Calculated properties

With HSE06, we obtain for AuIn3O6 in C2/m a theoretical Eg of 1.3 eV.
Calculations on Te4O9 in R-3 with G0W0 with spin-orbit coupling yield a theoretical Eg of 4.2 eV.
With HSE06, we obtain for CaGeO3 perovskite in Pnma a theoretical Eg of 3.9 eV.
Calculations on stannite Cu2HgGeTe4 in I-42m with r2SCAN+rVV10 yield a theoretical Eg of 0.0 eV.